formula; space group; case; theory; remark; equilibrium activation energy Q for diffusion via Rh vacancies in the Rh-rich limit, measured from its lowest-energy site [eV]; activation energy for Rh-vacancy-mediated diffusion at equilibrium under Al-rich conditions, referenced to the most stable site [eV]
RhAl; Pm-3m; dissolved Zr, rich limits set by the pure elements or spontaneous vacancies, ignoring other compounds; PBEsol on r²SCAN geometries; "the same calculation in r2SCAN missed its lab check; may not be converged with the cell's size; this route is in doubt"; 9.77; 3.96